DFT results

dissociation of adsorbed cyclo[CH(SiI2)CHCHCHCH] into adsorbed Cp and adsorbed SiI2 on Si/Ti-terminated C54 TiSi2(131), with axes a < b < c | harmonic transition-state theory on rev-vdW-DF2 (remark: this method missed its lab check on barriers) | log10 of the forward rate constant in s⁻¹ (200 °C) 6.2 | log10 of the forward rate constant in s⁻¹ (300 °C) 7.4 | log10 of the forward rate constant in s⁻¹ (400 °C) 8.3 | log10 of the backward rate constant in s⁻¹ (300 °C, per site at unit coverages) 1.1
reaction Ir(C2H4)2(Cp)* → Ir(cyclo[CCHCHCHCH])(C2H4)2* + H* on Si-terminated IrSi(011) (axes b < a < c) | harmonic transition-state theory on r²SCAN+rVV10//rev-vdW-DF2 (remark: the same calculation in rev-vdW-DF2 missed its lab check on barriers; the barrier may be far too high, as the path may not begin at the reactant's lowest pose) | log10 of the forward rate constant in s⁻¹ (200 °C) 0.1 | log10 of the forward rate constant in s⁻¹ (300 °C) 2.6 | log10 of the forward rate constant in s⁻¹ (400 °C) 4.3 | log10 of the reaction probability per collision from the gas (300 °C) 0.0
reaction Ni(CO)4* → Ni(CO)3* + CO* on Ni/Si-terminated NiSi(111) precovered with 4.3 I per nm², A = 1.16 nm² | harmonic transition-state theory on optB88-vdW//rev-vdW-DF2 (remark: the same calculation in rev-vdW-DF2 missed its lab check on clean surfaces' barriers; may be too fast, as any rise to the separated fragments isn't counted) | log10 of the forward rate constant in s⁻¹ (200 °C) 2.9 | log10 of the forward rate constant in s⁻¹ (300 °C) 4.0 | log10 of the forward rate constant in s⁻¹ (400 °C) 4.7 | log10 of the reaction probability per collision from the gas (300 °C, if the layer doesn't block it) -8.0
surface reaction CH3CH* + O* ⟶ CH2CH* + OH* on the Rh(100) slab | harmonic transition-state theory on RPBE//rev-vdW-DF2 (remark: a lower path, on which other bonds change too, may exist) | log10 of the forward rate constant in s⁻¹ (200 °C, per site at unit coverages) 1.5 | log10 of the forward rate constant in s⁻¹ (300 °C, per site at unit coverages) 3.4 | log10 of the forward rate constant in s⁻¹ (400 °C, per site at unit coverages) 4.7 | log10 of the backward rate constant in s⁻¹ (300 °C, per site at unit coverages) 2.1
formation of SiI* and iPr-amd* from SiIN(C(CH3)(NCH(CH3)2))(CH(CH3)2)* on the CoSi2(110) surface terminated by Co and Si atoms, iPr-amd: N,N'-diisopropylacetamidinate | harmonic transition-state theory on r²SCAN+rVV10//rev-vdW-DF2 (remark: the same calculation in rev-vdW-DF2 missed its lab check on barriers; no saddle, as the path falls straight to the products) | log10 of the forward rate constant in s⁻¹ (200 °C) 8.4 | log10 of the forward rate constant in s⁻¹ (300 °C) 9.0 | log10 of the forward rate constant in s⁻¹ (400 °C) 9.4 | log10 of the backward rate constant in s⁻¹ (300 °C, per site at unit coverages) 1.1
reaction Al(N(CH3)2)(Cp)* → Al(Cp)* + N(CH3)2* on Al-terminated D023-ZrAl3(110) | harmonic transition-state theory on r²SCAN+rVV10//rev-vdW-DF2 (remark: the same calculation in rev-vdW-DF2 missed its lab check on barriers) | log10 of the forward rate constant in s⁻¹ (200 °C) 4.9 | log10 of the forward rate constant in s⁻¹ (300 °C) 6.4 | log10 of the forward rate constant in s⁻¹ (400 °C) 7.5 | log10 of the backward rate constant in s⁻¹ (300 °C, per site at unit coverages) 4.5
Al(C2H5)3I* + Cu* → Al(C2H5)2I* + Cu(C2H5)* on θ-CuAl2(101) with mixed Al/Cu termination | harmonic transition-state theory on optB88-vdW//rev-vdW-DF2 (remark: the same calculation in rev-vdW-DF2 missed its lab check on barriers; a lower path, on which other bonds change too, may exist; only an estimate, as no saddle converged) | log10 of the forward rate constant in s⁻¹ (200 °C, per site at unit coverages) 6.2 | log10 of the forward rate constant in s⁻¹ (300 °C, per site at unit coverages) 7.3 | log10 of the forward rate constant in s⁻¹ (400 °C, per site at unit coverages) 8.1
reaction MoO2(acac)2* → MoO2(CH3C(O)CC(CH3)O)(acac)* + H* on Mo(110) precovered with 14.3 Zn per nm², 1.75 nm² cell, acac: acetylacetonate | harmonic transition-state theory on r²SCAN+rVV10//rev-vdW-DF2 (remark: the same calculation in rev-vdW-DF2 missed its lab check on clean surfaces' barriers; may be too fast, as any rise to the separated fragments isn't counted) | log10 of the forward rate constant in s⁻¹ (200 °C) -8.3 | log10 of the forward rate constant in s⁻¹ (300 °C) -4.7 | log10 of the forward rate constant in s⁻¹ (400 °C) -2.1 | log10 of the reaction probability per collision from the gas (300 °C) -3.2
reaction AlH(N(CH3)2)* → Al(N(CH3)2)* + H* on Al/Cu-terminated η2-CuAl(001) (axes b < c < a) | harmonic transition-state theory on RPBE//rev-vdW-DF2 | log10 of the forward rate constant in s⁻¹ (200 °C) 4.8 | log10 of the forward rate constant in s⁻¹ (300 °C) 6.2 | log10 of the forward rate constant in s⁻¹ (400 °C) 7.3 | log10 of the backward rate constant in s⁻¹ (300 °C, per site at unit coverages) 8.6
reaction chd* → cyclo[CH2CHCHCHCHCH]* + H* on Ru(0001) precovered with 2.9 tmm per nm², 1.02 nm² cell, chd: 1,3-cyclohexadiene, tmm: trimethylenemethane | harmonic transition-state theory on RPBE//rev-vdW-DF2 (remark: may be too fast, as any rise to the separated fragments isn't counted; the reactant is unbound in this method, so this means little) | log10 of the forward rate constant in s⁻¹ (200 °C) -24.9 | log10 of the forward rate constant in s⁻¹ (300 °C) -18.9 | log10 of the forward rate constant in s⁻¹ (400 °C) -14.7
reaction Pt(CH3)3(Cp)* → Pt(CH3)3* + (Cp)* on Si-terminated PtSi(011) (axes b < a < c) precovered with 5.7 Cl per nm², A = 1.58 nm² | harmonic transition-state theory on optB88-vdW//rev-vdW-DF2 (remark: the same calculation in rev-vdW-DF2 missed its lab check on clean surfaces' barriers; the surface itself rearranges; the layer rearranges into a higher form than its reference, and a lower one may exist; DFT didn't follow the whole path; may be too fast, as any rise to the separated fragments isn't counted) | log10 of the forward rate constant in s⁻¹ (200 °C) 1.7 | log10 of the forward rate constant in s⁻¹ (300 °C) 3.5 | log10 of the forward rate constant in s⁻¹ (400 °C) 4.8 | log10 of the reaction probability per collision from the gas (300 °C, if the layer doesn't block it) -9.4
the reaction Ir(MeCp)* + O* → Ir* + cyclo[C(CH3)CH(O)CHCHCH]* on Ir(100) | harmonic transition-state theory on optB88-vdW//rev-vdW-DF2 (remark: the same calculation in rev-vdW-DF2 missed its lab check on barriers; the saddle is only one stage's, and another may be higher; DFT didn't follow the whole path) | log10 of the forward rate constant in s⁻¹ (200 °C, per site at unit coverages) -14.1 | log10 of the forward rate constant in s⁻¹ (300 °C, per site at unit coverages) -9.6 | log10 of the forward rate constant in s⁻¹ (400 °C, per site at unit coverages) -6.5 | log10 of the backward rate constant in s⁻¹ (300 °C, per site at unit coverages) -1.5